Calculated properties

With r2SCAN+rVV10, we obtain for FrGa3Cl8 (C2/m) a formation energy relative to the convex hull of 49 meV atom⁻¹, a calculated density of 3.16 g/cc and a formation energy with SOC of -1.492 eV atom⁻¹.